formula & space group & system & experiment & functional & result \\
\hline
Zr2CoAl8 & P4/mmm & - & - & OFR2 & density of states within about 0.4 eV of the Fermi level 0.361 states/eV per atom \\
AgCuAl4 & P4/mcc & - & - & OFR2 & density of states within about 0.4 eV of the Fermi level 0.316 states/eV per atom \\
PdIn & Pm-3m & - & - & DFT (r2SCAN) & density of states within about 0.4 eV of the Fermi level 0.314 states/eV per atom \\
CuAu-I-type MnPd & - & -2.25% strain applied along the [110] axis & unstrained MnPd (CuAuI type, P4/mmm): ordered moment 4.4 μB (for Mn, 298 K, neutron diffraction) & DFT (LDA) & density of states within about 0.4 eV of the Fermi level 0.656 states/eV per atom; largest spin moment on one atom 3.466 μB; energy relative to the unstrained cell 4.238 meV/atom; uniaxial stress, positive in tension -4.085 GPa \\